| Compound | System | Theory | Remark | Result |
|---|---|---|---|---|
| amorphous SiO2 slab with an areal density of 4.1 OH per nm² | etch step (*O)3Si(OH) + FNO(g) → (*O)3SiF + OH(NO)(g) (FNO replacing OH), at a site where one Si atom starts bonded to O at 1.59, O at 1.61, O at 1.64, O at 1.65 Å, 1.45 nm² cell | r2SCAN+rVV10 | not checked against measurements; one patch of a glass that a learned potential made; one site of one small amorphous model; the surface is metastable, as it has a lower form | energy of adsorption before the reaction step (negative if bound) -0.57 eV; reaction energy ΔE = E(separated products) − E(separated reactants) -0.52 eV; reaction energy from the separated reactants to the adsorbed products, before desorption -0.70 eV; E_des(product) 0.18 eV |
| Si(111) covered by 1 ML Cl (one per top Si atom) | etch step Cl2(g) → Cl (held as an anion, near the surface but with no covalent bond to it) + Cl (on its neighbour Si and a further Si), with the surface's Si-Si parted (the first reaction of Cl2 near the Si-Si back bond of (*Si)3SiCl), 1.15 nm² cell | rev-vdW-DF2//r2SCAN+rVV10 | not checked against measurements | energy of adsorption before the reaction step (negative if bound) -0.13 eV; reaction energy with the separated reactants as the zero of energy 1.22 eV |
| chlorine-covered silicon (001) 2×1 surface | reaction GeH4(g) + Cl* → GeH3* + HCl(g) (exchange with a surface group; the two bonds swap partners) at a surface Ge atom next to Si, 2.36 nm² cell | r2SCAN+rVV10 | not checked against measurements | energy of adsorption before reaction, with negative values for bound states -0.14 eV; net reaction energy including product desorption, from separated reactants to separated products 0.09 eV; reaction energy from separated reactants to adsorbed products, before desorption 0.21 eV |
| amorphous HfO2 film surface carrying 6.7 fluorine atoms per nm² | ligand transfer F* + SOCl2 → Cl* + SOFCl, which hands Cl to a top Hf atom (originally bonded to 5 F and 1 O), 1.19 nm² cell | RPBE//r2SCAN+rVV10 | not checked against measurements; one patch of a glass that a learned potential made; the surface is metastable, as it has a lower form | energy of adsorption before the reaction step (negative if bound) 0.24 eV; reaction energy ΔE = E(separated products) − E(separated reactants) 0.31 eV; reaction energy from the separated reactants to the adsorbed products, before desorption 0.74 eV; E_des(product) -0.42 eV |
| β-Si3N4(0001) surface with 6.0 NH2 groups and 6.0 NH groups per nm² | etch step (*N)2SnF2 + HCl(g) → (*N)SnClF2 + *NH (HCl breaking the Sn-N back bond; once the site has reacted with 1 HF; Sn in place of the reacting Si atom; the site also has a dative bond to *NH2), 1.50 nm² cell | HSE06-D3(BJ)//r2SCAN+rVV10 with a ωB97M-V cluster correction | not checked against measurements; a lower adsorbed state, with the proton already passed, may exist; a proton is already shared or passed in the adsorbed state | energy change on adsorption of the intact reactant (negative if bound) -0.91 eV |